With r²SCAN on r²SCAN+rVV10 geometries, we obtain for a surface Ir atom (bonded to 9 Ir, and to C of the adsorbate; 1.1 Å below the adsorbate-free surface's top heavy atom) beside intact adsorbed acetylacetone (enol) on (2×2)-O_fcc/Ir(111) at θ_O = 0.25 (coverage 0.98 per nm²) (remark: a bond of the surface opens) a ground-state Bader charge of Ir of 0.06 e and a Bader charge of Ir with the core hole (hole charge included) of -0.11 e.